Calculations on a free-standing 2D crystal of Mo2S3Se (+1.5% uniaxial strain along a shortest lattice vector, other dimensions held) with SCAN (remark: doubtful) yield a VBM depth below vacuum of 5.7 eV.
Calculations on InGaS2 in R3m with DFT-LDA yield an effective mass of electrons of 0.14 m0.